Calculated properties

- Mo(C6H6)2 adsorbed on amorphous SiO2 with 2.1 OSiMe3 and 2.1 OH per nm², coverage 0.69 per nm², intact: ωB97M-V//r²SCAN+rVV10 (remark: not checked against measurements; one small patch, and a learned potential made the glass; the surface is metastable, as it has a lower form) E_ads (negative for stable adsorption) -1.02 eV